Computed values

Within PBEsol, the (10-10) surface of TlNO2 (P3121) (11.1 Å film) is found to have a calculated smallest direct gap of 1.427 eV.

Within GAM, a (11-20) slab of KSbZn (P63/mmc) (6.7-Å-thick slab) is found to have an electron affinity of 3.11 eV.

Within PBEsol, a (100) slab of GeSi2 (P21/m) (H-capped slab of thickness 11.0 Å) is found to have an electron affinity of 3.77 eV.

Within PBEsol, Pt at the Fe position (next to 1 Al and 13 Fe) in AlFe8 (I4/mmm) (1 of 24 replaced) is found to have a substitution energy of -0.19 eV.